- K2Hg3O4 [C2/m]: r2SCAN meta-GGA magnetization M 0.00 μB/atom
- Ca4TiN4 [P-1]: r2SCAN meta-GGA calculated energy band gap 1.94 eV
- Sr2CuF6 [P21]: GGA-PBEsol calculated energy band gap 1.24 eV
- NaBe4P3 [P4/mmm]: r2SCAN+rVV10 calculated energy band gap 0.77 eV